{"formula": "CaRh4P3", "sg": "No. 123", "case": "Fe_Rh center, 1/16 substitution", "xc": "MACE-MPA-0 (machine-learned potential)", "substitution energy E_sub [eV]": 0.58}
{"formula": "TiCuAl", "sg": "No. 38", "case": "Li_Cu center (site 2 of 3), 1/12 substitution", "xc": "r2SCAN", "substitution energy E_sub [eV]": 0.98}
{"formula": "Sb2Se2Te", "sg": "No. 160", "case": "Br_Te center, 1/7 substitution", "xc": "r²SCAN+D3(BJ)+SOC", "remark": "doubtful: it includes the strain energy of another functional's geometry", "substitution energy E_sub [eV]": -0.23}
{"formula": "Cu3In", "sg": "No. 139", "case": "Pd_Cu center (site 2 of 2), 1/24 substitution", "xc": "PET-OMAD-S (machine-learned potential)", "substitution energy E_sub [eV]": -0.86}
{"formula": "ZrPt5As", "sg": "P4/mmm", "case": "Si substituting for As, 1 in 4", "xc": "r2SCAN", "substitution energy E_sub [eV]": -1.60}
{"formula": "Y3AsTe2", "sg": "No. 164", "case": "Zr_Y center (next to 3 As and 3 Te), 1/12 substitution", "xc": "HSE06", "remark": "doubtful: it includes the strain energy of another functional's geometry", "substitution energy E_sub [eV]": 1.64}
{"formula": "zirconium disilicide", "sg": "No. 15", "case": "vanadium-on-zirconium substitution, 1/10 substitution", "xc": "r2SCAN", "substitution energy E_sub [eV]": 1.95}
{"formula": "Zr2Pd2InSb", "sg": "No. 122", "case": "Ir_Pd center, 1/8 substitution", "xc": "HSE06", "remark": "doubtful: it includes the strain energy of another functional's geometry", "substitution energy E_sub [eV]": 0.00}
{"formula": "AgZnInSe3", "sg": "No. 8", "case": "Tl_In center, 1/6 substitution", "xc": "PBEsol", "substitution energy E_sub [eV]": 0.91}
{"formula": "MnNi6Zn", "sg": "P4/mmm", "case": "Al substituting for Zn, 1 in 4", "xc": "r2SCAN", "remark": "doubtful", "substitution energy E_sub [eV]": -1.22}
{"formula": "CdHg4Zn3Te8", "sg": "No. 8", "case": "Sb_Hg center (site 1 of 4), 1/12 substitution", "xc": "optPBE-vdW", "remark": "doubtful: it includes the strain energy of another functional's geometry", "substitution energy E_sub [eV]": 0.96}
{"formula": "Zn5S2Te3", "sg": "I-4m2", "case": "Ga substituting for Zn (next to 4 S), 1 in 15", "xc": "r2SCAN", "substitution energy E_sub [eV]": 1.58}
{"formula": "Sr4In2N", "sg": "No. 141", "case": "P_N center, 1/4 substitution", "xc": "HSE06", "substitution energy E_sub [eV]": -0.19}
{"formula": "CaCu2O3", "sg": "No. 59", "case": "Bi_Cu center, 1/16 substitution", "xc": "SevenNet-0 (machine-learned potential)", "substitution energy E_sub [eV]": -0.40}
{"formula": "ScPt6In", "sg": "No. 123", "case": "Cd_In center, 1/4 substitution", "xc": "PBEsol", "substitution energy E_sub [eV]": 0.79}
{"formula": "SrCa3Zn2", "sg": "No. 99", "case": "Au_Zn center (next to 4 Ca and 4 Sr), 1/8 substitution", "xc": "rev-vdW-DF2", "remark": "doubtful: it includes the strain energy of another functional's geometry", "substitution energy E_sub [eV]": -1.10}
{"formula": "CrCuAl2", "sg": "No. 123", "case": "Fe_Cr center, 1/8 substitution", "xc": "MACE-MPA-0 (machine-learned potential)", "substitution energy E_sub [eV]": -0.50}
{"formula": "L12 TiIr3", "sg": "Pm-3m", "case": "La substituting for Ti, 1 in 8", "xc": "HSE06", "remark": "doubtful: it includes the strain energy of another functional's geometry", "substitution energy E_sub [eV]": 3.50}
{"formula": "Co2Sn13", "sg": "P-1", "case": "Pb substituting for Sn (site 1 of 7), 1 in 26", "xc": "r2SCAN", "substitution energy E_sub [eV]": 0.17}
{"formula": "LiBaP", "sg": "P-6m2", "case": "Sc substituting for Ba, 1 in 8", "xc": "r²SCAN+rVV10", "substitution energy E_sub [eV]": 1.84}
{"formula": "RhTe6Br3", "sg": "R-3c", "case": "S substituting for Br, 1 in 12", "xc": "r²SCAN+D3(BJ)", "substitution energy E_sub [eV]": 1.58}
{"formula": "Ag3Br2Cl2", "sg": "No. 2", "case": "I_Br center, 1/10 substitution", "xc": "r2SCAN", "substitution energy E_sub [eV]": 0.28}
{"formula": "Sc5Co2Te", "sg": "Fmmm", "case": "Bi substituting for Sc (4-fold site), 1 in 20", "xc": "vdW-DF3-opt2", "remark": "doubtful: it includes the strain energy of another functional's geometry", "substitution energy E_sub [eV]": -0.18}
{"formula": "TaNb2MoCo8", "sg": "No. 156", "case": "Ir_Co center (site 2 of 4), 1/24 substitution", "xc": "PET-OMat-S (machine-learned potential)", "substitution energy E_sub [eV]": -0.45}